| compound | symmetry | system | method | remark | result |
|---|---|---|---|---|---|
| tetragonal Sc-Ti-Hf-Pd compound ScTiHf<sub>2</sub>Pd<sub>12</sub> | I4/mmm | - | HSE | - | density of electronic states g(E) within roughly 0.4 eV on either side of the Fermi level 0.088 states/eV per atom |
| cubic Cs<sub>2</sub>PtF<sub>6</sub> (cesium platinum fluoride) | Fm-3m | (110)-oriented surface, 6.3 Å film | PBE0@PBE | - | theoretical energy gap 5.71 eV |
| orthorhombic MgCd<sub>2</sub>Te<sub>3</sub> (magnesium cadmium telluride) | Cmc2<sub>1</sub> | - | sX-LDA | - | theoretical energy gap 1.68 eV |
| orthorhombic Mn<sub>2</sub>ZrWO<sub>8</sub> (manganese zirconium tungsten oxide) | Cmmm | (010)-oriented surface, 10.5 Å film | SevenNet-0 (machine-learned potential) | not the ground state | surface energy 0.27 J/m² |
| TiBr2I | Ama2 | neutral Ti-on-I antisite, 32-atom cell | rVV10 | doubtful | total spin magnetic moment of the cell 3.046 Bohr magnetons |
| Pt5Se8Te2 | P-1 | Cl substituting for Se (site 1 of 4), 1 in 16 | BEEF-vdW | - | substitutional energy 0.23 eV |
| tetragonal Hg<sub>2</sub>SnGeAs<sub>4</sub> | I-4 | neutral vacant Ge site (Va<sub>Ge</sub>), 32-atom cell | r²SCAN | - | avg. 1NN radial relaxation around the defect (+ outward, − inward) -0.674 Å; largest host-atom relaxation distance 0.753 Å |
| rhombohedral KIrSe<sub>2</sub> (potassium iridium selenide) | R-3m | (11-20)-oriented surface, 11.6 Å film | GGA-PBEsol | - | ionisation energy 3.60 eV |
| monoclinic Sn<sub>2</sub>GeSe<sub>4</sub> | C2/m | - | GGA-PBEsol | - | ρ<sub>calc</sub> 5.862 g/cm^3; average nearest-neighbor distance 2.739 Å; cell parameter a 14.86 Å; unit-cell parameter b 3.893 Å; lattice parameter c 6.858 Å; conventional unit-cell parameter β 116.7 deg |
| Pt2S3Se | - | neutral S vacancy (site 1 of 3) in a sheet, 36-atom cell | r²SCAN | doubtful | ionisation energy 5.80 eV |
| tetragonal Zn-Al compound Zn<sub>3</sub>Al | I4/mmm | neutral Zn-on-Al antisite defect (Zn<sub>Al</sub>), 32-atom cell, Zn-rich | SevenNet-l3i5 (machine-learned potential) | - | ΔE<sub>f</sub> -0.02 eV |
| hexagonal U-Ir-Sn compound UIrSn | P-62m | - | HSE | - | theoretical energy gap 0.00 eV |
| tetragonal Ba-Pd-Au-Sn compound Ba<sub>2</sub>Pd<sub>4</sub>AuSn<sub>3</sub> | P-4m2 | substitutional Si impurity at the Sn site (Si<sub>Sn</sub>) (5-fold site), 16.7% Si | optPBE-vdW | - | density of electronic states g(E) within roughly 0.4 eV on either side of the Fermi level 0.521 states/eV per atom |
| SrAgGa6 | P4/mmm | - | rMS-RPBEl | - | density of electronic states g(E) within roughly 0.4 eV on either side of the Fermi level 0.275 states/eV per atom |
| monoclinic Cd<sub>7</sub>ZnSeTe<sub>7</sub> | Cm | - | HSE | - | theoretical width of the largest electronic gap close to E<sub>F</sub> 1.245 eV; theoretical ε(lowest unoccupied) − ε(highest occupied) 1.245 eV |
| CrI3 | - | Mn substituting for Cr in a sheet, 1 in 8 | HISS | - | theoretical width of the largest electronic gap close to E<sub>F</sub> 1.771 eV; theoretical ε(lowest unoccupied) − ε(highest occupied) 0.388 eV; total spin magnetic moment of the cell 25 Bohr magnetons; largest atomic spin magnetic moment 4.484 Bohr magnetons |
| hexagonal La-Zn-Al compound La<sub>2</sub>Zn<sub>3</sub>Al<sub>6</sub> | P-62m | - | r²SCAN | - | formation enthalpy -0.42 eV per atom |
| (110)-oriented cubic Rh-In-Bi compound RhInBi surface | F-43m | 6.8 Å film | HSE | doubtful: it includes the strain energy of another functional's geometry | surface energy 0.80 J/m² |
| tetragonal CoGe<sub>2</sub> (cobalt germanide) | I4/mcm | (101)-oriented surface, 7.5 Å film | r²SCAN | - | density of electronic states g(E) within roughly 0.2 eV on either side of the Fermi level 0.543 states/eV per atom |
| Sc-Ir-Ga compound ScIrGa<sub>2</sub> | - | (110)-oriented film, about 8 Å thick (on the ordered crystal's own axes) | GGA-PBEsol | - | density of electronic states g(E) within roughly 0.2 eV on either side of the Fermi level 0.599 states/eV per atom |
| tetragonal LaScP (lanthanum scandium phosphide) | I4/mmm | (100)-oriented surface, 6.3 Å film | HISS+SOC | - | theoretical energy gap 0.00 eV |
| La2Ir4Sn3Sb | C222 | Gd substituting for La, 1 in 6 | GGA-PBEsol | - | density of electronic states g(E) within roughly 0.4 eV on either side of the Fermi level 0.596 states/eV per atom; electron spin polarization in an energy window around E<sub>F</sub> -15.44 %; total spin magnetic moment of the cell 7.033 Bohr magnetons; largest atomic spin magnetic moment 6.986 Bohr magnetons |
| Y2Sc5GaN8 | C222 | neutral N interstitial, 32-atom cell | HSE | doubtful | theoretical width of the largest electronic gap close to E<sub>F</sub> 1.044 eV |
| CrB-type ZrSi | - | substitutional Ge impurity at the Si site (Ge<sub>Si</sub>), 1 in 12 | r2SCAN+SOC | - | substitutional energy 0.28 eV |
| Zr5Al3N | P63/mcm | C substituting for N, 1 in 4 | GAM | doubtful: it includes the strain energy of another functional's geometry | substitutional energy 1.85 eV |
| hexagonal HfFe<sub>6</sub>Ge<sub>4</sub>Si<sub>2</sub> | P6/mmm | substitutional Co impurity at the Fe site (Co<sub>Fe</sub>), 1 in 18 | GGA-PBEsol | doubtful | density of electronic states g(E) within roughly 0.4 eV on either side of the Fermi level 0.872 states/eV per atom; electron spin polarization in an energy window around E<sub>F</sub> -2.17 %; total spin magnetic moment of the cell 1.175 Bohr magnetons; largest atomic spin magnetic moment 1.577 Bohr magnetons |
| cubic Sr<sub>2</sub>AuSb (strontium gold antimonide) | Fm-3m | neutral vacant Sr site (Va<sub>Sr</sub>), 32-atom cell, from the pure elements | HSE | doubtful: it includes the strain energy of another functional's geometry | ΔE<sub>f</sub> 2.98 eV |
| rhombohedral TaTe<sub>2</sub>H | R3m | substitutional Br impurity at the Te site (Br<sub>Te</sub>) (site 2 of 2), 1 in 32 | LDA | - | theoretical width of the largest electronic gap close to E<sub>F</sub> 1.106 eV; theoretical ε(lowest unoccupied) − ε(highest occupied) 0.000 eV |
| LaPd6Bi | P4/mmm | Au substituting for Pd (next to 4 La and 8 Pd), 1 in 24 | HSE | - | substitutional energy 0.44 eV |
| rhombohedral RbCaCl<sub>3</sub> (rubidium calcium chloride) | R3c | neutral Rb-on-Ca antisite defect (Rb<sub>Ca</sub>), 40-atom cell, from the pure elements | optB88-vdW | doubtful: it includes the strain energy of another functional's geometry | ΔE<sub>f</sub> 4.82 eV |
| tetragonal Mg-W-Pd compound Mg<sub>2</sub>WPd<sub>9</sub> | P4/mmm | - | rVV10 | - | density of electronic states g(E) within roughly 0.4 eV on either side of the Fermi level 0.693 states/eV per atom |
| rhombohedral PdTe (palladium telluride) | R3m | (11-20)-oriented surface, 22.1 Å film | vdW-DF-cx | - | density of electronic states g(E) within roughly 0.2 eV on either side of the Fermi level 0.427 states/eV per atom |